Calculated properties

According to HSE, rorisite (calcium chlorofluoride) has a computed band gap of 7.29 eV.